Simulation summary

## Zr6Ni16Si7 G-phase
r²SCAN results
crystal density: 7.57 g/cm^3
decomposition energy (negative if stable): -89 meV per atom
atomisation energy per atom: 5.66 eV per atom
N(EF): 0.56 per eV per atom

## Sc2Pd3Ag3 [P6_3/mmc, No. 194]
r²SCAN results
magnetization M: 0.0 Bohr magnetons per atom

## ScSbS3 [Pnma, No. 62]
r²SCAN+D4 results
bulk modulus B: 37 GPa

## BaLaCuS3 [Pnma], (100) surface
r²SCAN+rVV10 results
surface formation energy: 0.7 J m⁻²

## HfTaGaC [P6_3mc, No. 186]
r²SCAN results
shear elastic modulus: 120 GPa
modulus of elasticity: 295 GPa

## ordered In0.5Al0.5Bi [P-4m2, No. 115], (210) slab
r²SCAN+rVV10 results
surface formation energy: 0.5 J m⁻²

## Pt2HfSi [Pnma], (110) surface, slab: large
RPBE results
CO adsorption energy using the revised PBE functional of Hammer, Hansen and Nørskov: -0.999 eV

## Zr4FePt [I422, No. 97]
r²SCAN results
crystal density: 8.59 g/cm^3
decomposition energy (negative if stable): 60 meV per atom
atomisation energy per atom: 5.93 eV per atom
N(EF): 0.99 per eV per atom

## ZnGaON [Pca2_1, No. 29]
r²SCAN results
shear elastic modulus: 73 GPa
modulus of elasticity: 192 GPa

## CdC2O2N2H6I2 [P-1, No. 2]
r²SCAN+rVV10 results
bulk modulus B: 16 GPa

## Zr3ON [R-3, No. 148]
r²SCAN results
remark: 56% if the elements aren't told apart
fractional area of the dominant set of symmetry-equivalent faces on the Wulff polyhedron: 35 %

## RaCa2O3 [P-3m1, No. 164]
r²SCAN results
mean atomic volume: 17 A^3/atom

## YZn2FeTi2(PO4)6 [R3, No. 146]
r²SCAN+U results
remark: the magnetic order is undecided
maximum local magnetic moment: 4.00 Bohr magnetons
magnetization: 0.13 T
ferromagnetic stabilization energy relative to the lowest competing magnetic order: 0.0 meV per magnetic atom

## Zr4NbC5 [I4/mmm], (110) surface
r²SCAN results
DFT-r2SCAN adsorption energy of atomic fluorine: -1.206 eV

## LaPr3Ga4O12 [Pm, No. 6]
HSE results
crystal density: 7.32 g/cm^3
decomposition energy (negative if stable): 18 meV per atom

## CdCN2 [I-42d, No. 122], (310) slab
r²SCAN+rVV10 results
surface formation energy: 0.6 J m⁻²